Q: What does r²SCAN give for Ga2 O8 Sb1 Ta1 (Cmmm) (P = 6 GPa)?
A: The bulk elastic modulus is 254 GPa.

Task: estimate the PET-OMat-S (machine-learned potential) result for Ti5WCo4 (P4/mmm).
Answer: bulk elastic modulus 158 GPa

Task: estimate the PET-OMat-S (machine-learned potential) result for ScCrB4 (scandium chromium boride) (Cmmm).
Answer: bulk elastic modulus 222 GPa

Q: What does PET-OMat-S (machine-learned potential) give for the Sr-Pd-Cu-Zn compound Sr4PdCuZn2 (P-6)?
A: The bulk elastic modulus is 25 GPa.

Task: estimate the PET-OMat-S (machine-learned potential) result for LaPtSn2Si (lanthanum platinum tin silicide) (I4mm).
Answer: bulk elastic modulus 85 GPa

Task: estimate the PET-OMat-S (machine-learned potential) result for PtSi (platinum monosilicide) (P63/mmc) (at the lattice parameters of PtGe).
Answer: bulk elastic modulus 104 GPa

Task: estimate the GGA-PBEsol result for NbRu2Zn (Fm-3m) (on the lattice of WRu2Zn).
Answer: bulk elastic modulus 276 GPa

Q: What does GGA-PBEsol give for the La-Ag-Pb compound LaAgPb (P63mc)?
A: The bulk elastic modulus is 66 GPa.

Task: estimate the GGA-PBEsol result for Fe6 N1 O1 (R-3).
Answer: bulk elastic modulus 180 GPa

Task: estimate the rVV10 result for C26H17I2NO4 (P-1).
Answer: bulk elastic modulus 11 GPa

Q: What does GGA-PBEsol give for the Sr-Mg-Al compound SrMgAl4 (F-43m)?
A: The bulk elastic modulus is 55 GPa.

Task: estimate the GGA-PBEsol result for CdF2 (Pnma).
Answer: bulk elastic modulus 86 GPa
In the lab, CdF2 (Fm-3m) shows a bulk modulus of 105.4 GPa (adiabatic).